transition-state theory on optB88-vdW//r²SCAN+rVV10 run on bare (100) face of TiN, reaction ZrCl4 → ZrCl3* + Cl* at a full inhibitor layer of butanethiol (bound by BuSH → C4H9S* + ½ H2; 5.6 per nm²), 1.78 nm² periodic slab, gas held at 10 Pa (remark: not checked against measurements; from a constrained structure, not a true saddle; other bonds change too; the inhibitors move aside, over an unknown barrier; the reference layer relaxed to a lower form; the top is only an upper limit; the top may be a constrained point on the way into the layer; with estimated vibrations) finished: log10 of the site-normalised net rate (s⁻¹) at 150 °C, parallel reactions not considered = -32.7, log10 of the site-normalised net rate (s⁻¹) at 250 °C, parallel reactions not considered = -26.6, log10 of the site-normalised net rate (s⁻¹) at 350 °C, parallel reactions not considered = -22.5
r²SCAN+rVV10 run on clean (110) surface of molybdenum, MoO2Cl2 adsorbed on a full inhibitor layer of acetic acid (bound by AcOH → C2H3O* + O* + ½ H2; 3.9 per nm²), lateral cell area: 1.54 nm² finished: smallest adsorbate–substrate Mo–Mo separation = 2.70 angstrom
transition-state theory on optB88-vdW//r²SCAN+rVV10 run on Si0.5Ge0.5(100)-(2×1), with one Cl on each dimer atom, reaction PH2(tBu) → PH(tBu)* + H* (PH2(tBu) = (tert-butyl)phosphine), 1.22 nm² cell, gas at 10 Pa (remark: r2SCAN+rVV10 missed its lab check on sticking probabilities; a lower, reacted state exists; one random arrangement of the alloy; the product can fall back, so it assumes a further step that takes 1 s; with estimated vibrations) finished: log10 of the site-normalised net rate (s⁻¹) at 150 °C, parallel reactions not considered = -15.9, log10 of the site-normalised net rate (s⁻¹) at 250 °C, parallel reactions not considered = -15.4, log10 of the site-normalised net rate (s⁻¹) at 350 °C, parallel reactions not considered = -15.0, log10 of the site-normalised net rate (s⁻¹) at 450 °C, parallel reactions not considered = -14.7
rev-vdW-DF2//r²SCAN+rVV10 run on clean (111) surface of copper, reaction [C6H6N]* + SiH3(NSi2H6) → NSi2H6* + [C6H6N]SiH3 at a full inhibitor layer of aniline (bound by aniline → C6H6N* + ½ H2; 5.4 per nm²), lateral cell area: 1.48 nm² (remark: not checked against measurements; a surface atom is drawn up, over an unknown barrier; an inhibitor lifts off the surface, over an unknown barrier; from a constrained structure, not a true saddle) finished: TS energy relative to separated reactants = 1.99 eV, ETS − EIS, with the adsorbed state as initial state (IS) = 2.33 eV
optB88-vdW//r²SCAN+rVV10 run on Ge(100)-(2×1), with one H on each dimer atom, reaction MoOCl4 → MoOCl3* + Cl*, 1.28 nm² cell (remark: r2SCAN+rVV10 missed its lab check on barriers; the saddle may be that of another motion) finished: TS energy relative to separated reactants = -0.27 eV
transition-state theory on rev-vdW-DF2//r²SCAN+rVV10 run on bare noncrystalline Al₂O₃, reaction Ru(tmm)(CO)3 → Ru(tmm)(CO)2* + CO (Ru(tmm)(CO)3 = tricarbonyl(trimethylenemethane)ruthenium) at a full inhibitor layer of aniline (bound by aniline → C6H6N* + H*; 2.7 per nm²), 1.11 nm² periodic slab, gas held at 10 Pa (remark: not checked against measurements; an unconfirmed saddle; one patch of a glass that a learned potential made; with estimated vibrations) finished: log10 of the site-normalised net rate (s⁻¹) at 150 °C, parallel reactions not considered = -22.3, log10 of the site-normalised net rate (s⁻¹) at 250 °C, parallel reactions not considered = -17.9, log10 of the site-normalised net rate (s⁻¹) at 350 °C, parallel reactions not considered = -15.0
transition-state theory on optB88-vdW//r²SCAN+rVV10 run on Si(100)-(2×1):NH₂,H (one pair per dimer, NH₂ confined to one side of the dimer row), reaction MoCl5 → MoCl5* (in which the surface's Si-Si bond parts), 1.18 nm² periodic slab, gas held at 10 Pa (remark: r2SCAN+rVV10 missed its lab check on sticking probabilities; includes a rearrangement of the surface; the adsorbed molecule has a nearly broken bond; with estimated vibrations) finished: log10(k/s⁻¹) from the adsorbed state at 250 °C = -0.7
transition-state theory on HSE06-D3(BJ)//r²SCAN+rVV10 run on amorphous WO3 with 4.1 OH per nm² (a model of tungsten's native oxide), carrying the product of O-H* + MoOCl4 → O-MoOCl3* + HCl, H2 adsorbed, 1.46 nm² cell, gas at 10 Pa (remark: not checked against measurements; one patch of a glass that a learned potential made; the precursor's own reaction is doubtful; the reference surface relaxed to a lower form) finished: log10 of the equilibrium site occupancy (fraction of sites) by the intact molecule at 250 °C, neglecting reactions = -7.3
transition-state theory on rev-vdW-DF2//r²SCAN+rVV10 (no better than guessing on published processes) run on bare Cu(111) versus amorphous Si2N2O with 1.7 NH2, 3.4 OH and 3.4 NH per nm², initial uptake of tetrakis(tert-butoxo)hafnium with no inhibitor, precursor partial pressure 10 Pa (remark: this method missed its lab check on sticking probabilities; first steps on ideal surfaces, not a film's selectivity; one patch of a glass that a learned potential made; the limits are for a further step that takes 1 s or no time; the slab has a lower form; this approach missed its lab check on selectivity) finished: lower bound on log10 of the ratio of uptake rates, Cu(111) to Si₂N₂O, at 250 °C = -4.6, lower bound on log10 of the ratio of uptake rates, Cu(111) to Si₂N₂O, at 350 °C = -5.4, upper limit of log10 of the uptake rate on Cu(111) over that on Si₂N₂O at 250 °C = -1.7, upper limit of log10 of the uptake rate on Cu(111) over that on Si₂N₂O at 350 °C = -1.1
optB88-vdW//r²SCAN+rVV10 run on non-crystalline HfO₂ with 6.7 surface OH groups per square nanometer, reaction O-H* + Hf(NEtMe)4 → O-Hf(NEtMe)3* + HNEtMe (Hf(NEtMe)4 = tetrakis(ethylmethylamido)hafnium), lateral cell area: 1.19 nm² (remark: r2SCAN+rVV10 missed its lab check on barriers; one patch of a glass that a learned potential made) finished: TS energy relative to separated reactants = -2.18 eV
optB88-vdW//r²SCAN+rVV10 run on clean (110) surface of tungsten, reaction [C4H9S]* + W(CO)6 → [C4H9S]W(CO)5* + CO at a full inhibitor layer of butanethiol (bound by BuSH → C4H9S* + ½ H2; 6.1 per nm²), lateral cell area: 1.48 nm² (remark: not checked against measurements; a higher saddle may lie on the way; from a constrained structure, not a true saddle; the true top may be higher) finished: TS energy relative to separated reactants = 3.61 eV, ETS − EIS, with the adsorbed state as initial state (IS) = 4.05 eV
transition-state theory on optB88-vdW//r²SCAN+rVV10 run on bare Ru(0001), tris(dimethylamino)silane adsorbed on a full inhibitor layer of butanethiol (bound by BuSH → C4H9S* + ½ H2; 5.7 per nm²), 1.57 nm² cell, gas at 10 Pa (remark: not checked against measurements; with estimated vibrations) finished: log10 of the equilibrium site occupancy (fraction of sites) by the intact molecule at 250 °C, neglecting reactions = -8.2
transition-state theory on HSE06-D3(BJ)//r²SCAN+rVV10 run on β-Si₃N₄(0001) slab with coverages of 6.0 nm⁻² for Si-H and 6.0 nm⁻² for NH, reaction Si-H* + Hf(NMe2)4 → Si-NMe2* + HfH(NMe2)3 (Hf(NMe2)4 = tetrakis(dimethylamido)hafnium), 1.50 nm² periodic slab, gas held at 10 Pa (remark: r2SCAN+rVV10 missed its lab check on sticking probabilities; with estimated vibrations) finished: log10 of the site-normalised net rate (s⁻¹) at 150 °C, parallel reactions not considered = -11.9, log10 of the site-normalised net rate (s⁻¹) at 250 °C, parallel reactions not considered = -11.0, log10 of the site-normalised net rate (s⁻¹) at 350 °C, parallel reactions not considered = -10.3, log10 of the site-normalised net rate (s⁻¹) at 450 °C, parallel reactions not considered = -9.9
transition-state theory on r²SCAN+rVV10 (no better than guessing on published processes) run on Si(100)-(2×1), with one NH2 and one H on each dimer, and every NH2 on the same side of the row versus methylated amorphous SiO2 (a model of SiOCH), with 2.8 Si-CH3 and 1.4 OH per nm², initial uptake of tricarbonyl(2,3-dimethylbutadiene)ruthenium with no inhibitor, precursor partial pressure 10 Pa (remark: this method missed its lab check on sticking probabilities; first steps on ideal surfaces, not a film's selectivity; one patch of a glass that a learned potential made; the slab may have a lower form; this approach missed its lab check on selectivity; uptake on SiOCH may be too low) finished: lg[R(nitrided Si)/R(SiOCH)], T = 150 °C = -4.7
rev-vdW-DF2//r²SCAN+rVV10 run on clean (111) surface of rhodium, reaction RuO4 → RuO3* + O*, lateral cell area: 0.99 nm² (remark: r2SCAN+rVV10 missed its lab check on barriers; a bond of the adsorbed molecule is much longer than in the gas; a higher saddle may lie on the way; a lower path may exist; its electronic state is in doubt; r2SCAN+rVV10's magnetism here may be an artefact) finished: ETS − EIS, with the adsorbed state as initial state (IS) = 0.03 eV
ωB97M-V//r²SCAN+rVV10 run on non-crystalline SiO₂ with 4.1 surface OH groups per square nanometer, tricarbonyl(trimethylenemethane)ruthenium adsorbed on a full inhibitor layer of octylphosphonic acid (bound by OctPO3H2 + OH* → PC8H18O3* + H2O; 4.1 per nm²), lateral cell area: 1.45 nm² (remark: not checked against measurements; one patch of a glass that a learned potential made; the slab has a lower form) finished: non-dissociative adsorption energy (negative if bound) = -0.66 eV
transition-state theory on rev-vdW-DF2//r²SCAN+rVV10 run on a-Si₂N₂O with NH₂, OH and NH surface densities of 1.7, 3.4 and 3.4 nm⁻², reaction N-H* + MoCl5 → N-MoCl4* + HCl, 1.18 nm² periodic slab, gas held at 10 Pa (remark: this method missed its lab check on sticking probabilities; includes a surface proton's move; its edge-sharing tetrahedra may be unusually reactive; one patch of a glass that a learned potential made; the adsorbed by-product has given its proton to another atom; the slab has a lower form; with estimated vibrations) finished: log10 of the site-normalised net rate (s⁻¹) at 150 °C, parallel reactions not considered = 2.6, log10 of the site-normalised net rate (s⁻¹) at 250 °C, parallel reactions not considered = 1.9, log10 of the site-normalised net rate (s⁻¹) at 350 °C, parallel reactions not considered = 1.3, log10 of the site-normalised net rate (s⁻¹) at 450 °C, parallel reactions not considered = 0.9
r²SCAN+rVV10 run on bare (100) face of TiC, reaction Ru(EtCp)2 → C14H17Ru* + H* (by C-H scission; Ru(EtCp)2 = bis(ethylcyclopentadienyl)ruthenium) at a full inhibitor layer of butanethiol (bound by BuSH → C4H9S* + H*; 2.5 per nm²), lateral cell area: 1.21 nm² (remark: not checked against measurements) finished: reaction energy from the separated reactants to the adsorbed products = 0.84 eV
transition-state theory on ωB97M-V//r²SCAN+rVV10 run on hydroxylated monoclinic ZrO₂(1̄11) with 4.5 bridging OH nm⁻², (1,3-cyclohexadiene)(p-cymene)ruthenium adsorbed, lateral cell area: 1.33 nm² (remark: not checked against measurements) finished: Arrhenius E_des for intact molecular desorption at 250 °C = 1.24 eV, log10 k_des (k_des in s⁻¹) for desorption of the intact molecule at 150 °C = 4.0, log10 k_des (k_des in s⁻¹) for desorption of the intact molecule at 250 °C = 6.9, log10 k_des (k_des in s⁻¹) for desorption of the intact molecule at 350 °C = 8.8, log10 k_des (k_des in s⁻¹) for desorption of the intact molecule at 450 °C = 10.1
r²SCAN+rVV10 run on bare (110) face of NiAl, tetrakis(dimethylamido)hafnium adsorbed on a full inhibitor layer of butanethiol (bound by BuSH → C4H9S* + ½ H2; 6.5 per nm²), less one molecule per cell,, lateral cell area: 0.92 nm² (remark: not checked against measurements; the reference layer relaxed to a lower form) finished: non-dissociative adsorption energy (negative if bound) = -0.85 eV
HSE06-D3(BJ)//r²SCAN+rVV10 run on w-CoO(0001) with a bridging OH density of 5.7 × 10¹⁴ cm⁻² (Co native oxide model), reaction O-H* + Ru(tmm)(CO)3 → O-Ru(CO)3(tmm·H)* (Ru(tmm)(CO)3 = tricarbonyl(trimethylenemethane)ruthenium) at a full inhibitor layer of butanethiol (bound by BuSH + OH* → C4H9S* + H2O; 5.7 per nm²), less one molecule per cell,, lateral cell area: 1.40 nm² (remark: not checked against measurements; a higher saddle may lie on the way; from a constrained structure, not a true saddle) finished: TS energy relative to separated reactants = 2.82 eV, ETS − EIS, with the adsorbed state as initial state (IS) = 3.28 eV, ETS(inhibited) − ETS(uninhibited), each at its best site = 2.45 eV
optB88-vdW//r²SCAN+rVV10 run on clean (111) surface of platinum, reaction MoCl5 → MoCl4* + Cl* at a full inhibitor layer of butanethiol (bound by BuSH → C4H9S* + ½ H2; 5.4 per nm²), lateral cell area: 1.67 nm² (remark: not checked against measurements; an unconfirmed saddle; includes a rearrangement of the surface; the adsorbed precursor is ionized, so this holds only at about one per cell; the inhibitors move aside, over an unknown barrier) finished: ETS − EIS, with the adsorbed state as initial state (IS) = 2.74 eV
transition-state theory on r²SCAN+rVV10 (no better than guessing on published processes) run on wurtzite CoO(0001) with 5.7 bridging OH per nm² (a model of cobalt's native oxide) versus amorphous SiO2 with 4.1 OH per nm², initial uptake of (1,3-cyclohexadiene)(p-cymene)ruthenium with no inhibitor, precursor at 10 Pa (remark: this method missed its lab check on sticking probabilities; first steps on ideal surfaces, not a film's selectivity; one patch of a glass that a learned potential made; the limits are for a further step that takes 1 s or no time; the slab has a lower form; this approach missed its lab check on selectivity; uptake on SiO2 may be too low; uptake on oxidised Co is rough) finished: lower end of the estimated range of log10 of the oxidised Co versus SiO₂ uptake-rate ratio at 150 °C = -8.3, lower end of the estimated range of log10 of the oxidised Co versus SiO₂ uptake-rate ratio at 250 °C = -5.9, lower end of the estimated range of log10 of the oxidised Co versus SiO₂ uptake-rate ratio at 350 °C = -4.3, upper limit of log10 of the uptake rate on oxidised Co over that on SiO₂ at 150 °C = -0.1, upper limit of log10 of the uptake rate on oxidised Co over that on SiO₂ at 250 °C = 2.5, upper limit of log10 of the uptake rate on oxidised Co over that on SiO₂ at 350 °C = 3.9
ωB97M-V//r²SCAN+rVV10 run on non-crystalline InGaZnO₄ with 6.9 surface OH groups per square nanometer, reaction O-H* + Hf(MeCp)2Me(OMe) → O-Hf(MeCp)2(OMe)* + CH4 (Hf(MeCp)2Me(OMe) = methoxo(methyl)bis(methylcyclopentadienyl)hafnium), lateral cell area: 1.16 nm² (remark: not checked against measurements; one patch of a glass that a learned potential made; the slab has a lower form) finished: reaction energy from the separated reactants to the adsorbed products = -2.64 eV, ΔE_rxn (separated reactants → separated products) = -2.51 eV, byproduct desorption energy, E_des = 0.13 eV
transition-state theory on optB88-vdW//r²SCAN+rVV10 run on distorted bare cubic TaN(100) surface, (ethylcyclopentadienyl)(pyrrolyl)ruthenium adsorbed, lateral cell area: 1.54 nm² (remark: not checked against measurements; a structure isn't fully relaxed; its electronic state is in doubt; the adsorbed molecule has a nearly broken bond; the ideal slab's distortion is peculiar to this cell) finished: Arrhenius E_des for intact molecular desorption at 250 °C = 3.05 eV, log10 k_des (k_des in s⁻¹) for desorption of the intact molecule at 150 °C = -18.3, log10 k_des (k_des in s⁻¹) for desorption of the intact molecule at 250 °C = -11.3, log10 k_des (k_des in s⁻¹) for desorption of the intact molecule at 350 °C = -6.6, log10 k_des (k_des in s⁻¹) for desorption of the intact molecule at 450 °C = -3.2
r²SCAN+rVV10 run on bare CoSi2(111), ending in a Si-Co-Si trilayer, reaction Hf(NMe2)4 → C8H23HfN4* + H* (by C-H scission; Hf(NMe2)4 = tetrakis(dimethylamido)hafnium), 1.10 nm² cell finished: zero-point energy of the transition state less that of the separated reactants = 0.08 eV
rev-vdW-DF2//r²SCAN+rVV10 run on non-crystalline TiO₂ with 4.1 surface OH groups per square nanometer, inhibitor layer of trimethoxy(propyl)silane (bound by Si(nPr)(OMe)3 + H* → SiC5H13O2* + CH4O), lateral cell area: 1.46 nm² (remark: r2SCAN+rVV10 missed its lab check on layers' densities and losses; one patch of a glass that a learned potential made; sensitive to the site) finished: saturation coverage, until sites run out or further molecules gain over 0.9 eV less than the first = 2.7 molecules per nm²
optB88-vdW//r²SCAN+rVV10 run on amorphous MoO3 with 4.1 OH per nm² (a model of molybdenum's native oxide), carrying the product of Ru(chd)(CO)3 → Ru(chd)(CO)2* + CO, reaction Ru(chd)(CO)2* + H2 → Ru(chd)(CO)2(H2) (which leaves the surface), lateral cell area: 1.46 nm² (remark: not checked against measurements; one patch of a glass that a learned potential made; the precursor's own reaction is doubtful) finished: ΔE_rxn (separated reactants → separated products) = 1.56 eV
transition-state theory on r²SCAN+rVV10 run on non-crystalline Ta₂O₅ with 4.7 surface OH groups per square nanometer, reaction MoCl5 → MoCl4* + Cl* at a full inhibitor layer of acetic acid (bound by AcOH + OH* → C2H3O2* + H2O; 3.9 per nm²), 1.27 nm² periodic slab, gas held at 10 Pa (remark: not checked against measurements; a lower path may exist; from a constrained structure, not a true saddle; one patch of a glass that a learned potential made; the inhibitors move aside, over an unknown barrier; the reference layer relaxed to a lower form; the slab has a lower form; the top may be a constrained point on the way into the layer; with estimated vibrations) finished: log10(ν / s⁻¹) of the reaction out of the adsorbed state at 400 °C = 13.0, log10(k/s⁻¹) from the adsorbed state at 400 °C = 2.3